DFT results

| Formula | Symmetry | Theory | ⟨ε2^inter⟩ (800–2500 nm) |
|---|---|---|---|
| Ba2GeSi | No. 38 | r²SCAN | 12 |
| HfTa2Sn | P21/m | r²SCAN | 32 |
| AlB2-type zirconium diboride | - | r²SCAN | 26 |
| Sc2BiO | No. 129 | r²SCAN | 14 |
| Ir4InSn6 | No. 121 | r²SCAN | 20 |
| Cu3CrS4 | No. 121 | r²SCAN | 15 |
| Nb4GeC2P | No. 187 | r²SCAN | 36 |
| Hf2GaAl | Amm2 | r²SCAN | 19 |
| HfOsGe | No. 189 | r²SCAN | 23 |
| La3Ag2Zn2Si4 | No. 71 | r²SCAN | 23 |
| Sr3AgAl3Ge2 | No. 189 | r²SCAN | 26 |
| La2CuSb4 | No. 115 | r2SCAN+rVV10 | 17 |
| ScRh4PdGa2 | No. 123 | r²SCAN | 36 |
| CuTi2S4 | R-3m | r²SCAN | 12 |
| Ba3Te2 | No. 166 | r2SCAN+rVV10 | 4.0 |
| Nb5N6 | No. 193 | r²SCAN | 18 |
| SmNiSi3 | No. 65 | r²SCAN | 22 |
| YSc3Mg4 | No. 123 | r²SCAN | 21 |
| YPtAg2 | I4/mmm | r²SCAN | 14 |
| ZrTa6Sn6 | No. 191 | r²SCAN | 36 |
| V2NiAl | No. 123 | r²SCAN | 32 |
| Ba2RhPdGa6 | R-3m | r²SCAN | 38 |
| Y2MgIr5B2 | No. 127 | r²SCAN | 17 |
| BaCaGa4 | No. 44 | r²SCAN | 22 |